DFT results

Calculations on the gas-phase dissociative ionization e⁻ + NEt3 → CH3CH2N(CH2)CH2CH3⁺ + CH3 + 2 e⁻ (parent molecule: triethylamine) with CCSD(T)//ωB97X-D3(BJ) yield a thermochemical threshold energy at 0 K of 8.60 eV.
With r2SCAN+rVV10, we obtain for an AbC AcB-stacked antiparallel heterobilayer of HfSe₂ on ZrSe₂ (stacking listed bottom to top, anions in uppercase, layers strained to a common in-plane lattice constant) (remark: not checked against measurements) a calculated band gap of 0.76 eV.
Calculations on gaseous NiClBr (name: bromochloronickel) with ωB97M-V//ωB97X-D3(BJ) (remark: not checked against measurements) yield a vertical ionization energy of 10.89 eV and an adiabatic electron affinity of 3.06 eV.
With r2SCAN+rVV10, we obtain for the reaction Hf(MeCp)2Me(OMe) → Hf(MeCp)2(OMe)* + Me* (Hf(MeCp)2Me(OMe) = methoxo(methyl)bis(methylcyclopentadienyl)hafnium) on a-HfO₂ with a surface OH coverage of 6.7 per nm² (cell footprint 1.19 nm²) (remark: one patch of a glass that a learned potential made; other bonds change too) a Bader charge of the reacting O atom at the transition state of -1.32 e and a Bader charge of the reacting C atom at the transition state of -0.52 e.
Calculations on an O atom (bonded to 2 Ga and 1 Zn; 2.86 Å from the defect) at interstitial H (charge -1; as H on metal; nearest metals Ga at 1.6 Å, Ga at 1.9 Å, Ga at 2.6 Å, Zn at 2.7 Å and Zn at 3.2 Å) in amorphous Ga-Zn oxide (Ga:Zn = 2:1) with LAK on r2SCAN geometries (remark: such values missed their lab check; a learned potential made the glass; usually not the lowest form at this charge) yield a quadrupole coupling C_Q of ¹⁷O of 2.91 MHz.
Calculations on a surface Zr atom (bonded to 6 O, and to O of the adsorbate; 1.6 Å below the adsorbate-free surface's top heavy atom; one of 2 alike) beside intact adsorbed acetylacetone (enol) on hydroxylated monoclinic ZrO2(-111), with 4.5 bridging OH per nm² (coverage 0.75 per nm²) with r2SCAN ΔSCF on r2SCAN+rVV10 geometries (remark: its lab check passed, but had no case like this; at best metastable, as a reacted form is lower; a bond of the surface opens; less sure for a transition metal in a compound) yield a core-level Zr 3d5/2 binding-energy shift (relative to the substrate's own line) of -0.24 eV, an initial-state part of the Zr 3d5/2 shift (relative to the substrate's own line) of -0.33 eV and a final-state (screening) part of the Zr 3d5/2 shift (relative to the substrate's own line) of 0.09 eV.
With r2SCAN+rVV10, we obtain for a full inhibitor layer of 3-hexyne (bound by hexyne → C6H9* + ½ H2) on bare Cu(111) (1.48 nm² cell, 2.7 molecules per nm²) a mean length of the C-Cu bonds to the surface of 2.12 Å, a mean Bader charge of a molecule's largest adsorbed fragment of -0.64 e and a change in the cell's dipole moment from the uninhibited surface (positive if its positive end points outward) of 1.43 e Å.
Calculations on the gas-phase dissociation InF(OH) → InF + OH with B2GP-PLYP-D3(BJ)//ωB97X-D3(BJ) (remark: not checked against measurements) yield a bond dissociation energy at 0 K of 1.43 eV.
With RPBE//rev-vdW-DF2, we obtain for SiH₃SiH₂SiH₂(a) → SiH₂SiH₂(a) + SiH₃(a) at the Si-terminated NbSi₂(10-12) surface (remark: not checked against measurements; an adsorbate has partly split) a reaction energy (each species adsorbed separately) of -0.80 eV.
With transition-state theory on CCSD(T)//PBE0-D3(BJ), we obtain for the gas-phase reaction In(OiPr)3 + H2S → In(OiPr)2(SH) + iPrOH (remark: not checked against measurements; the reactants first form a complex; the barrier from the reactants' complex may be much higher) a log10 of the rate per molecule in s⁻¹ under 100 Pa of the co-reactant (200 °C) of 6.3, a log10 of the rate per molecule in s⁻¹ under 100 Pa of the co-reactant (300 °C) of 5.6 and a log10 of the rate per molecule in s⁻¹ under 100 Pa of the co-reactant (400 °C) of 5.1.
Calculations on an In atom (bonded to 5 O at 2.05 to 2.25 Å) (the higher in coupling of 2 such) in amorphous mixed oxide of indium, gallium and zinc in the atomic proportions 4:2:3 (melt-quench model no. 6, without defects) with r2SCAN with semicore states (remark: such values missed their lab check, which had only other elements; a learned potential made the glass) yield a quadrupole coupling C_Q of ¹¹⁵In of 234 MHz.
With rev-vdW-DF2, we obtain for HCOOH adsorbed on the Mo(110) surface precovered with 10.7 × 10^14 O atoms/cm² (1.12 nm² of surface per periodic cell) (remark: this method missed its lab check on clean surfaces; the layer rearranges into a lower form than its reference) an adsorption energy (negative if bound) of -1.12 eV and a change in adsorption energy from the clean surface (positive if weaker) of 0.57 eV.